First-principles data

nitrogen–sodium neutral-atom pair in isolation, lowest electronic state found, relative to the separated-atom limit by scalar-relativistic LDA (remark: not checked against measurements) → pair potential V(r) at r = 0.7 Å 70.21 eV, pair potential V(r) at r = 0.8 Å 42.78 eV, pair potential V(r) at r = 0.9 Å 27.41 eV, pair potential V(r) at r = 1 Å 18.28 eV, pair potential V(r) at r = 1.1 Å 12.44 eV, pair potential V(r) at r = 1.2 Å 8.477 eV